Calculations on neutral interstitial Nb in monoclinic Y$_{6}$TaNbO$_{14}$ in C2/m, No. 12 (44-atom supercell, referenced to the pure elements) with SevenNet-l3i5 (machine-learned potential) yield an E$_{f}$ of 3.54 eV. Calculations on a neutral vacancy on the Nb sublattice (next to 4 Mn and 10 Nb) in tetragonal Nb$_{5}$Mn in P4/mmm, No. 123 (Nb-rich limit, 24-atom supercell) with BEEF-vdW (remark: doubtful: it includes the strain energy of another functional's geometry) yield an E$_{f}$ of 3.50 eV.